Computed values

r²SCAN gives an interstitial B atom in Ti2AlN [P6_3/mmc] (under 1 bar each of B2H6 and H2, if no compound forms) (remark: not checked against measurements; beyond the dilute limit, so only a formal value) a common logarithm of the equilibrium B-to-host atom ratio in solid solution at 400 °C of -0.4 and a common logarithm of the equilibrium B-to-host atom ratio in solid solution at 800 °C of 1.8.